| Formula | System | Theory | Remark | Result |
|---|---|---|---|---|
| 3C-SiC (F-43m) with Ti on 1.56% of the Si sites (7.6×10²⁰ cm⁻³) | periodic array of neutral dopants, at the undoped r2SCAN lattice, no spin-orbit coupling | DFT (r2SCAN) | not checked against measurements | band velocity relative to the undoped band's (corrected for the array's band folding, conduction band, at the level that one electron per dopant would reach) 0.94; spectral weight kept by the unfolded band (conduction band, at the level that one electron per dopant would reach) 93 %; share of the band on Ti (conduction band, at the level that one electron per dopant would reach) 7.2 %; share of the band on the replaced atom before doping (conduction band, at the level that one electron per dopant would reach) 1.1 % |
| InAs (F-43m) with Hg on 6.25% of the In sites (1.1×10²¹ cm⁻³) | periodic array of neutral dopants, at the undoped r2SCAN+rVV10 lattice, no spin-orbit coupling | TASK on r2SCAN geometries | not checked against measurements | band velocity relative to the undoped band's (corrected for the array's band folding, at the Fermi surface) 1.01; spectral weight kept by the unfolded band (at the Fermi surface) 78 %; share of the band on Hg (at the Fermi surface) 7.2 %; share of the band on the replaced atom before doping (at the Fermi surface) 1.6 % |